First-principles data

wurtzite aluminium nitride (#186), H dopant on a N site, charge -1, 1 unpaired electron, H relaxed off the site, like an interstitial beside a vacancy; r2SCAN + T-matrix (remark: not checked against measurements; the defect's scattering is probably a little low; a charged defect's resonance can depend on the cell's size; leaves out scattering by the defect's spin or reorientation; the change in the bonds probably reaches beyond the atoms calculated); first (lowest) phonon-scattering resonance frequency, from phase shifts, whether sharp or broad 3.2 THz